First-principles data

When SrMn2P2 [P-3m1] is calculated with HSE06 (remark: doubtful: it relaxed to a cell whose proportions differ from the given one's by over 8%), the formation enthalpy is -0.9 eV atom⁻¹. We ran PBEsol on ordered Mg0.5Zn0.5Se [R3m] and found that its formation enthalpy is -0.9 eV atom⁻¹. When CdAlBiS [R3m] is calculated with PBEsol, the formation enthalpy is -0.3 eV atom⁻¹. When Ni2In [Fd-3m] is calculated with HSE06, the formation enthalpy is 0.0 eV atom⁻¹. We ran HSE06 on TiPd4 [I4/m] and found that its formation enthalpy is -0.6 eV atom⁻¹. We ran r²SCAN+D3(BJ) on TaMo2S5Se [P3m1] and found that its formation enthalpy is -1.1 eV atom⁻¹. We ran HSE06 on WPd4 [I4/mmm] and found that its formation enthalpy is -0.1 eV atom⁻¹. When Ti3Au [I4/mmm] is calculated with r2SCAN, the formation enthalpy is -0.3 eV atom⁻¹. We ran TM on Sc2ZnO4 [R3m] and found that its formation enthalpy is -2.9 eV atom⁻¹. When BaMgAu2Si2 [P-3m1] is calculated with LDA (remark: doubtful: it includes the strain energy of another functional's geometry), the formation enthalpy is -0.6 eV atom⁻¹. When Cs2YLuS4 [P-3m1] is calculated with PBEsol, the formation enthalpy is -1.9 eV atom⁻¹. When LaHfNO2 [I212121] is calculated with SevenNet-0 (machine-learned potential), the formation enthalpy is -2.9 eV atom⁻¹. We ran MACE-MPA-0 (machine-learned potential) on Al2In3NAs4 [Cm] and found that its formation enthalpy is -0.3 eV atom⁻¹. When Y4PSb3 [Cmmm] is calculated with PBEsol, the formation enthalpy is -1.3 eV atom⁻¹. We ran PBEsol on Sr4Ir2Pt2CN3 [Fmmm] and found that its formation enthalpy is -0.6 eV atom⁻¹. We ran PBEsol on Ta2VMo3 [P4/mmm] and found that its formation enthalpy is -0.1 eV atom⁻¹. We ran HSE06 on Ta2Nb2Ru [I4/mmm] (remark: doubtful: it includes the strain energy of another functional's geometry) and found that its formation enthalpy is -0.3 eV atom⁻¹. When Mg5C [R-3m] is calculated with rVV10, the formation enthalpy is 0.2 eV atom⁻¹. We ran PBEsol on Zr2TiNi [P4/mmm] and found that its formation enthalpy is -0.2 eV atom⁻¹. We ran r2SCAN on LuMoN3 [Cmcm] and found that its formation enthalpy is -1.1 eV atom⁻¹. When Au2Cu [I4/mcm] is calculated with SevenNet-0 (machine-learned potential), the formation enthalpy is 0.0 eV atom⁻¹. We ran SevenNet-0 (machine-learned potential) on ZrSn3O8 [I-42m] and found that its formation enthalpy is -2.0 eV atom⁻¹. When Tl3BiTe4 [I4/mmm] is calculated with OFR2, the formation enthalpy is -0.2 eV atom⁻¹. We ran RPA@PBEsol on VWB4 [Immm] (remark: doubtful: it includes the strain energy of another functional's geometry) and found that its formation enthalpy is -0.4 eV atom⁻¹. When Cu2Ta3 [P-3m1] is calculated with r2SCAN, the formation enthalpy is 0.5 eV atom⁻¹. When ZrTiWSi6 [P2] is calculated with optB88-vdW (remark: doubtful: it includes the strain energy of another functional's geometry), the formation enthalpy is -0.3 eV atom⁻¹. When Sr2CaO3 [P-3m1] is calculated with SOGGA, the formation enthalpy is -2.8 eV atom⁻¹. When AuNi [Pm-3m] is calculated with PET-OMat-S (machine-learned potential), the formation enthalpy is 0.1 eV atom⁻¹. We ran r²SCAN+D3(BJ) on ordered ScOI0.5Br0.5 [C2/m] and found that its formation enthalpy is -3.0 eV atom⁻¹. When Mn2CSb [P63/mmc] is calculated with LAK (remark: doubtful: it includes the strain energy of another functional's geometry), the formation enthalpy is 0.3 eV atom⁻¹. We ran rev-vdW-DF2 on Hf3MoN4 [Pmm2] (remark: doubtful: it includes the strain energy of another functional's geometry) and found that its formation enthalpy is -1.7 eV atom⁻¹. When Cu2CdGeTe2Se2 [C2] is calculated with HSE06, the formation enthalpy is -0.4 eV atom⁻¹.